MS0 gives Hf<sub>3</sub>IrAu<sub>2</sub>Al<sub>3</sub> in P-62m (P = 12 GPa) a density of states within about 0.2 eV of the Fermi level of 0.421 states/eV per atom.